Calculated properties

Task: estimate the HSE06@PBE result for a (110)-oriented film of MgTe (magnesium telluride) (~12 Å thick, outermost Te replaced by S).
Answer: electron affinity 3.5 eV

Task: estimate the DFT-PBE result for AuInTe₂ (R3m, No. 160) (remark: without LO-TO splitting).
Answer: highest zone-center phonon 165 cm-1